Simulation summary

Crystal & Space group & Case & Functional & Result \\
\hline
hexagonal HfZrWC & #187 & -3% [0001] uniaxial strain & DFT-PBEsol & mean density of states in a window of roughly ±0.2 eV centred on EF 0.852 states/eV per atom; strain energy Es 10.99 meV atom⁻¹; uniaxial stress σ (positive in tension) -7.343 GPa \\
monoclinic TiNiGeSi & #6 & +1% [100] uniaxial strain & DFT (LDA) & mean density of states in a window of roughly ±0.2 eV centred on EF 0.595 states/eV per atom \\
Pt2AuAg & P2/m & +1.5% biaxial strain in the (001) plane & DFT-PBE & mean density of states in a window of roughly ±0.2 eV centred on EF 0.568 states/eV per atom; strain energy Es 6.852 meV atom⁻¹; average of the two in-plane principal stresses (tension taken as positive) 4.203 GPa \\
monoclinic Hf2ZrTiN4 & #8 & +1.6% (001) biaxial strain, out-of-plane dimension fixed & DFT-PBE & mean density of states in a window of roughly ±0.2 eV centred on EF 0.404 states/eV per atom; strain energy Es 10.32 meV atom⁻¹; average of the two in-plane principal stresses (tension taken as positive) 9.310 GPa \\